When WP4 (C2/c, #15) is calculated with r²SCAN+SOC, the density of states N(E) averaged over approximately EF ± 0.2 eV is 0.087 states/eV per atom.

We ran r²SCAN+rVV10 on the (001) surface plane of α-cristobalite SiO2 (8.8 Å thick layer) and found that its electron affinity (EA) is 4.15 eV. Measurements on SiO2 (phase not stated) find an electron affinity of 0.9 eV.

When the V_Ga[0] defect (next to 2 As and 2 Sb) in Ga3In2As4Sb (Cm, #8) (30-atom cell, chemical potentials of the pure elements) is calculated with HSE06 (remark: doubtful), the defect formation enthalpy ΔHf is 3.49 eV.

When a nanosheet of PtTeCl2 (P-1, #2) (4-layer) is calculated with vdW-DF-cx, the electron affinity (EA) is 5.65 eV.

We ran HSE06 on SrCa3Si2 (Pmc21) and found that its average volume per atom is 29.1 Å³ per atom.

When the (100) surface plane of Al2Ag2SSe3 (C2, #5) (5.4 Å thick layer) is calculated with TASK, the electron affinity (EA) is 4.11 eV.

We ran HSE12s on the (100) surface plane of Zn7Cu2La3 (C2/m, #12) (8.8 Å thick layer) and found that its work function is 3.09 eV.

We ran PET-OMat-S (machine-learned potential) on PtPd4Co4Fe (Pmm2, #25) and found that its compression modulus is 147 GPa.

When the Zn_Ga defect in GaNi4Sc2Ge3 (P-4m2, #115) (1 out of 4) is calculated with HSE06, the density of states N(E) averaged over approximately EF ± 0.4 eV is 0.454 states/eV per atom.

We ran HISS on the Mg_Ag defect (next to 12 Ag) in Ag3Pt (P-6m2, #187) (16.7% Mg substitution) and found that its density of states N(E) averaged over approximately EF ± 0.4 eV is 0.284 states/eV per atom.

We ran PBEsol on the V_Ir[0] defect (site 1 of 2) in RhIr2Cr (I-4m2, #119) (32-atom cell, chemical potentials of the pure elements) and found that its defect formation enthalpy ΔHf is 2.48 eV.

We ran r²SCAN on the (010) surface plane of IrTi4Zr (C2/m, #12) (6.7 Å thick layer) and found that its average nearest-neighbor distance is 2.609 Å, its slab thickness d between the centres of the outermost atoms is 4.740 Å and its minimum atomic pair distance r_min is 2.543 Å.

We ran HSE06 on the (100) surface plane of BaLi2As2 (I4/mmm, #139) (11.2 Å thick layer) and found that its average nearest-neighbor distance is 2.683 Å, its slab thickness d between the centres of the outermost atoms is 10.63 Å and its minimum atomic pair distance r_min is 2.440 Å.

We ran r²SCAN+D3(BJ)-ATM on the P_Te defect (site 6 of 8) in Hg5Cd3Te8 (Cm, #8) (1 out of 16) and found that its substitution energy E_sub is 1.18 eV.

We ran MS1 on a nanosheet of As2Se3 (P-3m1, #164) (2-layer) and found that its directional harmonic mean hole mass ⟨1/mh*⟩⁻¹ is 0.606 m0.

When the (100) surface plane of MnKCl3 (P4/mbm, #127) (6.9 Å thick layer) is calculated with PET-OMat-S (machine-learned potential) (remark: not the ground state), the surface energy per unit area is 0.08 J/m².

When the (110) surface plane of Co3Ti2Y (P4/mmm, #123) (6.3 Å thick layer) is calculated with BEEF-vdW (remark: doubtful), the density of states N(E) averaged over approximately EF ± 0.2 eV is 1.015 states/eV per atom.

We ran HSE06 on the V_O[0] defect in PdRaO2 (Cmcm, #63) (supercell size: 32 atoms) and found that its calculated E_LUMO − E_HOMO is 1.449 eV.

We ran MS0 on In substituting for Pd (site 2 of 3) in La2Pd4Al3Si (P-4m2) (1 in 16) and found that its density of states N(E) averaged over approximately EF ± 0.4 eV is 0.587 states/eV per atom.

When the In_Hg defect in Hg2NaRbBr6 (R-3, #148) (1 out of 8) is calculated with r²SCAN, the calculated widest DOS gap near the Fermi level EF is 2.579 eV and the calculated E_LUMO − E_HOMO is 0.000 eV.

We ran r²SCAN on PdPtGe (P4/nmm, #129) and found that its cell parameter a is 3.808 Å, its c-axis lattice parameter is 6.410 Å, its density is 13.37 g cm⁻³, its average nearest-neighbor distance is 2.441 Å and its average distance d_avg from Pd to the 12 nearest atoms is 2.749 Å.

We ran PBEsol+D3(BJ) on CdCuAgSiTe4 (I-4, #82) and found that its calculated widest DOS gap near the Fermi level EF is 0.216 eV and its calculated E_LUMO − E_HOMO is 0.216 eV.

We ran EAM (force field) on the (11-20) surface plane of Mo5Ta (P-3m1, #164) (6.7 Å thick layer) and found that its surface energy per unit area is 2.19 J/m².

We ran HSE06 on CeCs2I6 (P-3m1, #164) and found that its ΔEf is -1.62 eV atom⁻¹.